Calculated properties

Crystal; System; Functional; Remark; Work of cleaving inside the MoSi2, leaving its interfacial layer attached [J/m²]
coincidence interface of tetragonal MoSi2(110) with two sheets of graphene; cell matching 4:13, misorientation 13.9°, strain on graphene 2.1%/1.8%; r2SCAN meta-GGA; "not checked against measurements; an idealized interface; its electronic or magnetic state is unsure"; 4.21